TPSS predicts that rhombohedral FrK<sub>2</sub>Au<sub>3</sub>Bi<sub>2</sub> in R-3m has a calculated band gap of 0.91 eV.

PET-MAD-S 1.6 (machine-learned potential) gives hexagonal Mg<sub>4</sub>In<sub>3</sub> in P6<sub>3</sub>/m a bulk modulus of 42 GPa.

DFT (r2SCAN) predicts that a (1 0 0) slab of tetragonal LiFeCl<sub>4</sub> in I-4 (5.6 Å film) has a largest spin moment on one atom of 3.899 μB.

DFT (LDA) predicts that an iron dopant on a cobalt site in cubic MnCo<sub>2</sub>Sn in Fm-3m (1 in 16) has a density of states within about 0.4 eV of the Fermi level of 0.583 states/eV per atom, a net spin moment of the cell of 39.16 μB and a largest spin moment on one atom of 3.017 μB.

hybrid DFT (HSE06) gives a (101) slab of Sc<sub>2</sub>O (about 12 Å thick, with La for the outermost Sc) a density of states within about 0.2 eV of the Fermi level of 0.514 states/eV per atom.

hybrid DFT (HSE06) predicts that a silicon dopant on an aluminum site (site 2 of 2) in monoclinic ordered Ga<sub>0.4</sub>Al<sub>0.6</sub>P in C2 (1 in 9) has a calculated widest gap near the Fermi level of 2.127 eV and a calculated gap between filled and empty levels of 0.000 eV.

r²SCAN+SOC predicts that a silver dopant on a vanadium site (6-fold site) in tetragonal V<sub>3</sub>B<sub>2</sub> in P4/mbm (1 in 18) has a density of states within about 0.4 eV of the Fermi level of 0.417 states/eV per atom.

DFT (r2SCAN) predicts that Co3Ni8 in C2/m has a lattice constant a of 7.869 Å, a lattice constant b of 3.467 Å, a lattice constant c of 8.799 Å and a β of the conventional cell of 104.3 °.